First-principles data

We ran HSE06 on V4AlC2P(11-20) in P-6m2, hexagonal (7.4-Å-thick slab) and found that its density of states within about 0.2 eV of the Fermi energy is 0.391 states/eV per atom.
We ran r²SCAN+SOC on Mg2Ir2Si(100) in P4/mbm, tetragonal (6.1-Å-thick slab) and found that its density of states within about 0.2 eV of the Fermi energy is 0.517 states/eV per atom.
We ran HSE06 on a (001) surface slab of Pd8Al (thickness of about 8 Å, with substitution of the outermost Al by Si) and found that its density of states within about 0.2 eV of the Fermi energy is 0.617 states/eV per atom.
When BaCaAg2Zn2(11-20) in P-3m1, trigonal (4.7-Å-thick slab) is calculated with r²SCAN+SOC (remark: doubtful), the density of states within about 0.2 eV of the Fermi energy is 0.727 states/eV per atom.
When Y5HfP6(010) in C2/m, monoclinic (5.9-Å-thick slab) is calculated with LDA, the density of states within about 0.2 eV of the Fermi energy is 0.412 states/eV per atom.
When Sr2TaO4(100) in I4/mmm, tetragonal (8.0-Å-thick slab) is calculated with PBEsol, the density of states within about 0.2 eV of the Fermi energy is 0.378 states/eV per atom.
When CuPS(010) in Pnma, orthorhombic (8.8-Å-thick slab) is calculated with LDA, the density of states within about 0.2 eV of the Fermi energy is 0.333 states/eV per atom.
When TiIrCoAl(110) in P4mm, tetragonal (6.4-Å-thick slab) is calculated with HSE06, the density of states within about 0.2 eV of the Fermi energy is 0.429 states/eV per atom.
When CrFe2Rh3(010) in Cmmm, orthorhombic (16.8-Å-thick slab) is calculated with r2SCAN (remark: doubtful), the density of states within about 0.2 eV of the Fermi energy is 0.960 states/eV per atom, the spin polarization near the Fermi level is -23.87 % and the largest single-site spin moment (m_max) is 3.364 Bohr magnetons.
When the (010) surface of Ag5In4 in P-1 (9.1 Å film) is calculated with LDA, the density of states within about 0.2 eV of the Fermi energy is 0.379 states/eV per atom.
We ran r²SCAN+SOC on the (100) surface of Nb6VPt in I4/mmm (4.6 Å film) (remark: doubtful) and found that its density of states within about 0.2 eV of the Fermi energy is 1.234 states/eV per atom.
We ran vdW-DF on Fe2Pt2Pd5(100) in C2/m, monoclinic (8.2-Å-thick slab) and found that its density of states within about 0.2 eV of the Fermi energy is 1.017 states/eV per atom, its spin polarization near the Fermi level is -40.60 % and its largest single-site spin moment (m_max) is 3.178 Bohr magnetons.
When the (001) surface of Ti2NbIn in Cmcm (9.4 Å film) is calculated with HSE06, the density of states within about 0.2 eV of the Fermi energy is 0.890 states/eV per atom.
We ran HISS+SOC on the (101) surface of Zr4NiCu in P4/mcc (6.0 Å film) and found that its density of states within about 0.2 eV of the Fermi energy is 0.832 states/eV per atom.
We ran PBEsol on MgPt5Al2(100) in I4/mmm, tetragonal (8.0-Å-thick slab) and found that its density of states within about 0.2 eV of the Fermi energy is 0.476 states/eV per atom.
We ran r²SCAN+D3(BJ) on LaC8 in P6/mmm, hexagonal and found that its density of states within about 0.2 eV of the Fermi energy is 0.186 states/eV per atom.
We ran PBEsol on Ti3MoC4(100) in I4/mmm, tetragonal (8.6-Å-thick slab) and found that its density of states within about 0.2 eV of the Fermi energy is 0.240 states/eV per atom.
When ZrTi4Co(110) in P4/mmm, tetragonal (4.2-Å-thick slab) is calculated with PBEsol, the density of states within about 0.2 eV of the Fermi energy is 1.345 states/eV per atom.
When CoPt3(11-20) in R-3m, rhombohedral (5.4-Å-thick slab) is calculated with HSE12s, the density of states within about 0.2 eV of the Fermi energy is 0.350 states/eV per atom, the spin polarization near the Fermi level is -48.80 % and the largest single-site spin moment (m_max) is 2.616 Bohr magnetons.
We ran OFR2 on NbRh(001) in P2/m, monoclinic (11.3-Å-thick slab) and found that its density of states within about 0.2 eV of the Fermi energy is 0.800 states/eV per atom.
When Ag2ZnIn(100) in I4/mmm, tetragonal (8.3-Å-thick slab) is calculated with PBEsol, the density of states within about 0.2 eV of the Fermi energy is 0.366 states/eV per atom.
We ran PBEsol on the (110) surface of Nb5Mo4Cu in P4/mmm (9.1 Å film) and found that its density of states within about 0.2 eV of the Fermi energy is 1.008 states/eV per atom.
When Mg3WRh4 in I4/mmm, tetragonal is calculated with SOGGA, the density of states within about 0.2 eV of the Fermi energy is 0.307 states/eV per atom.
We ran PBEsol on AgIn8 in I4/mmm, tetragonal and found that its density of states within about 0.2 eV of the Fermi energy is 0.440 states/eV per atom.
When TiTaIr2(110) in P4/mmm, tetragonal (8.2-Å-thick slab) is calculated with HSE06, the density of states within about 0.2 eV of the Fermi energy is 0.640 states/eV per atom.
We ran r²SCAN+rVV10 on RhPdZnGa(110) in P4mm, tetragonal (8.6-Å-thick slab) and found that its density of states within about 0.2 eV of the Fermi energy is 0.333 states/eV per atom.
We ran r2SCAN on the (001) surface of CoNi2Al2 in I4/mmm (14.4 Å film) and found that its density of states within about 0.2 eV of the Fermi energy is 0.594 states/eV per atom.
When Sc3BiTe2 in Immm, orthorhombic is calculated with PBEsol, the density of states within about 0.2 eV of the Fermi energy is 0.613 states/eV per atom, the G_VRH is 34.33 GPa, the VRH Young's modulus is 88.20 GPa, the Poisson's ratio (Voigt–Reuss–Hill average) is 0.285, the polycrystalline longitudinal sound velocity is 4.148 km/s and the aggregate shear-wave velocity V_S is 2.275 km/s.
When the (010) surface of Hf2TaMoSi2 in Pmc21 (16.5 Å film) is calculated with r²SCAN+D3(BJ)-ATM+SOC, the density of states within about 0.2 eV of the Fermi energy is 0.424 states/eV per atom.
We ran HSE06 on Y3Sb2Te in P-3m1, trigonal and found that its density of states within about 0.2 eV of the Fermi energy is 0.268 states/eV per atom.
When Ru2Ni2Cu3(11-20) in R3m, rhombohedral (6.4-Å-thick slab) is calculated with HSE06, the density of states within about 0.2 eV of the Fermi energy is 0.340 states/eV per atom, the spin polarization near the Fermi level is -19.36 % and the largest single-site spin moment (m_max) is 1.217 Bohr magnetons.
When the (311) surface of fcc Ir in Fm-3m (13.9 Å film) is calculated with PBEsol, the density of states within about 0.2 eV of the Fermi energy is 1.116 states/eV per atom.